First-principles data

When CaBiAsO6 in P312 is calculated with r2SCAN, the enthalpy of formation is -1.67 eV/atom.
When CdZnSn in P63mc is calculated with LDA, the enthalpy of formation is 0.13 eV/atom.
When ordered In0.2Al0.8As0.4P0.6 in R3m is calculated with MACE-MPA-0 (machine-learned potential), the enthalpy of formation is -0.47 eV/atom.
We ran WC on Ga4AlN2As3 in R3m (remark: doubtful: it includes the strain energy of another functional's geometry) and found that its enthalpy of formation is -0.26 eV/atom.